Calculations on CsKWF6 (F-43m) with CHGNet 0.3.0 (machine-learned potential) (remark: without LO-TO splitting) yield a highest Γ-point phonon frequency of 537 1/cm. With GGA-PBEsol, we obtain for WSiC2 (P3m1) (+1% uniaxial strain along [11-20]) a theoretical electronic band gap of 0.00 eV.